* FeCo₂Al₄ (I4/mmm, tetragonal): r2SCAN-L computed band-gap energy 0.00 eV
* thallium monotelluride (I4/mcm, tetragonal): BLYP (remark: without LO-TO splitting) highest Γ-point phonon frequency 127 cm^-1
* Ba3CaPb2O8 (P-3m1): hybrid DFT (HSE06) computed band-gap energy 3.40 eV
* manganese hexafluorotitanate (P1̄, triclinic): MACE-MPA-0 (machine-learned potential) incompressibility 31 GPa
* Lu₂BiO₂ (I4/mmm, tetragonal): hybrid DFT (HSE06) atomic volume 19.2 Å³/atom
* Ni₃Ir (Immm, orthorhombic): TM DOS near EF (about ±0.2 eV) 1.659 states/eV per atom, average Fermi velocity 2.098 10⁵ m/s
* SrHOCl (P63mc), +2.25% biaxial strain in the (11-20) plane, other dimensions held: hybrid DFT (HSE06) average nearest-neighbor distance ⟨dNN⟩ 1.841 angstrom, minimum first-shell distance around H 0.967 angstrom, longest H–X distance (X = first-shell neighbor) 0.967 angstrom
* CaZrN₂O₈ (P3̄, trigonal): HSE12 (remark: doubtful) electron effective mass m* 4.11 m₀